Computed values

* (101) La<sub>3</sub>Zn<sub>2</sub> surface (I4/mmm, No. 139), film thickness 3.7 Å: HSE06 hybrid DFT work function φ 2.76 eV